Computed values

Q: What does HSE06 on r2SCAN geometries give for an In atom (bonded to 5 O; to 6 O without the defect; 2.37 Å from the defect) at an O vacancy (charge +2; the missing O was bonded to 4 In; nearest metals In at 2.4 Å, In at 2.4 Å, In at 2.4 Å, In at 2.5 Å and In at 3.1 Å) in amorphous form of In2O3 (remark: such values missed their lab check, which had only other elements; a learned potential made the glass)?
A: The quadrupole coupling C_Q of ¹¹⁵In is -416 MHz.

Task: estimate the LAK on r2SCAN geometries result for an In atom (bonded to 5 O; 3.38 Å from the defect) at interstitial H (charge -1; as a hydroxyl; nearest metals In at 2.6 Å, In at 2.6 Å, In at 2.8 Å, In at 2.9 Å and Zn at 2.9 Å) in amorphous In-Ga-Zn oxide (In:Ga:Zn = 10:1:1) (remark: such values missed their lab check, which had only other elements; a learned potential made the glass; metals trap two of the electrons, and in HSE06 such forms are almost never as stable as charge +1; includes a lasting rearrangement of the glass).
Answer: quadrupole coupling C_Q of ¹¹⁵In -137 MHz

Q: What does r2SCAN with semicore states give for an In atom (bonded to 6 O at 2.09 to 2.40 Å) in amorphous ternary oxide containing indium and zinc in a mole ratio of 2 to 1 (undefected host, quenched structure no. 5) (remark: such values missed their lab check, which had only other elements; a learned potential made the glass)?
A: The quadrupole coupling C_Q of ¹¹⁵In is 190 MHz.

Task: estimate the r2SCAN result for an In atom (bonded to 5 O; 3.80 Å from the defect) at interstitial H (charge +1; as a hydroxyl; nearest metals Zn at 2.3 Å, Zn at 2.6 Å, In at 2.7 Å, Ga at 2.7 Å and Zn at 2.7 Å) in InGaZnO4 quenched into the amorphous state at 270 K ps⁻¹ (remark: such values missed their lab check, which had only other elements; a learned potential made the glass).
Answer: quadrupole coupling C_Q of ¹¹⁵In 170 MHz and field-gradient asymmetry η 0.55

Q: What does HSE06 on r2SCAN geometries give for an In atom (neighbours O at 2.05, 2.08, 2.16, 2.26 and 2.35 Å; nearest metal In at 3.18 Å; 2.38 Å from the defect) at an O vacancy (charge +2; the missing O was bonded to 2 In and 1 Ga; nearest metals In at 2.3 Å, In at 2.4 Å, Ga at 3.3 Å, In at 3.4 Å and In at 3.6 Å) in amorphous ternary oxide containing indium and gallium in a mole ratio of 1 to 1 (remark: such values missed their lab check, which had only other elements; a learned potential made the glass; the sign means little, as η is near 1)?
A: The quadrupole coupling C_Q of ¹¹⁵In is -263 MHz and the field-gradient asymmetry η is 0.89.

Task: estimate the LAK on r2SCAN geometries result for an In atom (bonded to 5 O at 2.10 to 2.26 Å) in amorphous mixed oxide of indium, gallium and zinc in the atomic proportions 3:1:1 (undefected host, quenched structure no. 7) (remark: such values missed their lab check, which had only other elements; a learned potential made the glass).
Answer: quadrupole coupling C_Q of ¹¹⁵In -249 MHz

Q: What does HSE06 on r2SCAN geometries give for an In atom (bonded to 6 O; to 5 O without the defect; 3.95 Å from the defect) at an O vacancy with one H 4.1 Å away (charge +1; as H on metal; the missing O was bonded to 4 In; the metals nearest to the vacant site are In at 2.2 Å, In at 2.3 Å, In at 2.5 Å, In at 2.7 Å and Zn at 2.9 Å) in amorphous ternary oxide containing indium and zinc in a mole ratio of 5 to 1 (remark: such values missed their lab check, which had only other elements; a learned potential made the glass)?
A: The quadrupole coupling C_Q of ¹¹⁵In is 264 MHz.

Task: estimate the r2SCAN result for an In atom (with a share of the trapped electrons; neighbours O at 2.06, 2.12, 2.36 and 2.36 Å; nearest metal Ga at 2.60 Å; 3.05 Å from the defect) at interstitial H (charge -1; as a hydroxyl; nearest metals Ga at 2.5 Å, Ga at 2.6 Å, In at 2.8 Å, In at 3.0 Å and In at 3.1 Å) in amorphous ternary oxide containing indium and gallium in a mole ratio of 1 to 2 (remark: such values missed their lab check, which had only other elements; a learned potential made the glass; metals trap two of the electrons, and in HSE06 such forms are almost never as stable as charge +1; includes a lasting rearrangement of the glass).
Answer: quadrupole coupling C_Q of ¹¹⁵In -416 MHz and field-gradient asymmetry η 0.85